We ran DFT-PBEsol on LiMgInO₃ (space group Imm2, #44) and found that its wavenumber of the lowest-lying optical phonon at the Brillouin zone centre (negative if imaginary) is 168.2 cm-1, its direction-averaged optical dielectric constant is 3.976 and its zero-frequency electronic refractive index (directional average) is 1.994. We ran MACE-MPA-0 (machine-learned potential) on CsKMnCl₄Br₂ (space group I-4m2, #119) and found that its polycrystalline transverse sound velocity is 1.307 km/s and its ΘD (elastic) is 136.3 K. We ran DFT-PBEsol on CdHg2Zn2Se5 (space group I-4m2) and found that its average volume per atom is 26.0 Å³ per atom. When Ni substituting for Ge in Mg3CuAl3Ge2 (space group P31m) (1 in 6) is calculated with DFT (LDA), the electronic density of states near the Fermi level (within about 0.4 eV) is 0.281 states/eV per atom. When ordered GaP₀.₆As₀.₄ (space group Cm, #8) is calculated with r2SCAN+D3(BJ)-ATM, the hole eff. mass (directional harmonic avg.) is 0.211 m₀. When a neutral Al-on-Ru antisite (8-fold site) in Ru4FeAl5 (space group P4/mmm) (40-atom cell) is calculated with r2SCAN+rVV10, the spin polarization ratio near the Fermi energy is -14.32 % and the highest spin moment of any atom is 2.927 Bohr magnetons. We ran DFT-r2SCAN on the (001) surface of SrLaAu3 (space group Cmcm) (9.1 Å film) and found that its vacuum work function is 3.15 eV. We ran TM on a neutral oxygen interstitial defect (Oᵢ) in La₃YSb₄ (space group Cmmm, #65) (calculated in a cell of 32 atoms) and found that its electronic density of states near the Fermi level (within about 0.4 eV) is 0.180 states/eV per atom. When a (010)-oriented surface of MgCd₂S₃ (space group Immm, #71) (10.7 Å slab) is calculated with DFT-HSE06, the valence band maximum below the vacuum level is 5.69 eV. When MnFe₅CoNi₅ (space group P4mm, #99) is calculated with DFT-r2SCAN (remark: doubtful: it relaxed to a cell whose proportions differ from the given one's by over 8%), the compression modulus is 175 GPa. We ran SCAN+rVV10 on a beryllium substitutional on bismuth (Be_Bi) in Bi₂O₂Te (space group I4/mmm, #139) (substituted fraction x = 1/10) (remark: doubtful: it includes the strain energy of another functional's geometry) and found that its substitutional energy is -1.41 eV. When ordered In₃Se₁.₅S₂.₅ (space group Cm, #8) is calculated with DFT-PBEsol, the electronic density of states near the Fermi level (within about 0.4 eV) is 0.303 states/eV per atom, the highest Γ-point phonon frequency of the simulation cell is 269.0 cm-1 and the formation energy referenced to the Fd-3m phases of In₃S₄ and In₃Se₄ is 4.752 meV per atom. When a (0001)-oriented surface of InSnI₃ (space group R-3, #148) (7.8 Å slab) is calculated with DFT-HSE06, the valence band maximum below the vacuum level is 5.28 eV. We ran SOGGA on a (100)-oriented surface of CdGe₂O₅ (space group P-1, #2) (9.7 Å slab) and found that its computed band gap is 1.70 eV. When a magnesium substitutional on iron (Mg_Fe) in Rb₃FeO₃ (space group C2/m, #12) (substituted fraction x = 1/6) is calculated with DFT (LDA), the cell spin magnetic moment is 4 Bohr magnetons and the highest spin moment of any atom is 3.777 Bohr magnetons. When an yttrium substitutional on strontium (Y_Sr) in Sr₃Ni₄Cu₄ (space group I-42m, #121) (substituted fraction x = 1/9) is calculated with DFT-PBEsol, the substitutional energy is -0.64 eV.